DFT (PBE) run on ordered AlP0.5As0.5 [R3m, rhombohedral] finished: calculated max. energy gap near EF = 1.378 eV, calculated HOMO-LUMO gap = 1.378 eV
HSE06@PBE run on MgZn4Te5 [Cm] finished: calculated max. energy gap near EF = 2.113 eV, calculated HOMO-LUMO gap = 2.113 eV